Computed values

We ran GGA-PBE on a film with its surfaces parallel to the (001) planes of Sr2MnO4 (thickness of about 12 Å, with substitution of the outermost Sr by Pb) and found that its density of states within about 0.2 eV of the Fermi level is 0.112 states/eV per atom, its spin polarisation near the Fermi level is 98.47 % and its largest spin moment on one atom is 2.648 μB.

We ran PET-OMat-S (machine-learned potential) on half-Heusler NbFeSb and found that its volume is 17.7 Å³ per atom.

We ran GGA-PBEsol on a (10-10)-oriented wurtzite MgTe surface (11.9 Å thick film) and found that its electron affinity is 3.45 eV.

We ran GGA-PBEsol on a (100)-oriented rutile SnO2 surface in P4_2/mnm, #136 (7.2 Å thick film) and found that its surface energy is 1.30 J/m².

We ran GGA-PBEsol on a (010)-oriented ordered PtGe0.5Si0.5 surface in P2_1/m, #11 (5.5 Å thick film) and found that its density of states within about 0.2 eV of the Fermi level is 0.447 states/eV per atom.

When the (110) surface of zircon-type ScPO4 in I41/amd (9.3 Å film) is calculated with RPBE, the electron affinity is 3.42 eV.

We ran GGA-PBE on a neutral strontium self-interstitial (Sr_i) in ordered Ba0.75Sr0.25S in Pm-3m, #221 (periodic cell with 32 atoms) and found that its largest shift of a host atom is 0.871 Å.

We ran GGA-PBEsol on the (110) surface of AgGaTe2 in I-42d (8.9 Å film) and found that its mean distance to the nearest neighbour is 2.617 Å, its distance between the film's outermost nuclei is 7.683 Å and its shortest distance between two atoms is 2.520 Å.

When a (11-20)-oriented ordered Ga0.5Al0.5N surface in R3m, #160 (9.4 Å thick film) is calculated with GGA-PBEsol, the mean distance to the nearest neighbour is 1.863 Å, the distance between the film's outermost nuclei is 7.984 Å and the shortest distance between two atoms is 1.793 Å.

When a (100)-oriented IrCoSi2 surface in P2_1, #4 (9.2 Å thick film) is calculated with GGA-PBE, the mean distance to the nearest neighbour is 2.321 Å, the distance between the film's outermost nuclei is 8.192 Å and the shortest distance between two atoms is 2.272 Å.

Experimentally, SiO2 (phase not stated) has an electron affinity of 0.9 eV. We ran GGA-PBEsol on the (100) surface of alpha-cristobalite SiO2 in P41212 (5.0 Å film) and found that its electron affinity is 2.87 eV.

When Co2Pd2Ag5Sn3 in P3m1, #156 is calculated with DFT-LDA, the magnetic moment is 0.23 μB per atom.

We ran r²SCAN on a 2D form of HfZrS3Te and found that its lattice constant a is 3.742 Å, its lattice constant b is 6.492 Å and its height between the outermost atoms is 3.304 Å.

When Sr4MgZnN4 in Cmmm, #65 is calculated with SCAN, the volume is 19.5 Å³ per atom.

We ran r²SCAN on a neutral Ga-on-Sc antisite (site 1 of 2) in Sc2GaAlS6 in R3 (30-atom cell, from the pure elements) (remark: doubtful: it includes the strain energy of another functional's geometry) and found that its formation energy is 3.75 eV.

When CsNaK2Cl4 in Amm2, #38 is calculated with HSE06@PBE, the computed band gap is 5.13 eV.